Q: What does ωB97M-V//ωB97X-D3(BJ) give for gaseous ZnMe(hmds) (name: (bis(trimethylsilyl)amido)(methyl)zinc)?
A: The N 2p AO contribution to the ionized MO (vertical ionization) is 68 %, the C 2p AO contribution to the ionized MO (vertical ionization) is 22 % and the hole-orbital RMS radius (vertical ionisation) is 1.9 Å.

Task: estimate the ωB97M-V//ωB97X-D3(BJ) result for gaseous Zn(NMe2)2 (name: bis(dimethylamido)zinc).
Answer: N 2p AO contribution to the ionized MO (vertical ionization) 75 %, H 1s AO contribution to the ionized MO (vertical ionization) 18 % and hole-orbital RMS radius (vertical ionisation) 1.5 Å

Q: What does ωB97M-V//ωB97X-D3(BJ) give for gaseous AsH2(NMe2) (name: (dimethylamino)arsine)?
A: The N 2p AO contribution to the ionized MO (vertical ionization) is 69 %, the H 1s AO contribution to the ionized MO (vertical ionization) is 23 % and the hole-orbital RMS radius (vertical ionisation) is 1.5 Å.

Task: estimate the ωB97M-V//ωB97X-D3(BJ) result for gaseous Bi(NH2)3 (name: triamidobismuth).
Answer: N 2p AO contribution to the ionized MO (vertical ionization) 75 %, Bi 6p AO contribution to the ionized MO (vertical ionization) 14 %, Bi 6s AO contribution to the ionized MO (vertical ionization) 7 % and hole-orbital RMS radius (vertical ionisation) 2.1 Å